Compound & Space group & Theory & Density [g/cm³] & Mean distance to the nearest neighbour [Å] & Lattice constant a [Å] & Lattice constant b [Å] & Lattice constant c [Å] & Β of the conventional cell [°] \\
\hline
monoclinic Al$_{3}$BN$_{4}$ & Cm, monoclinic & DFT (PBEsol) & 3.297 & 1.731 & 10.86 & 2.990 & 5.178 & 117.7 \\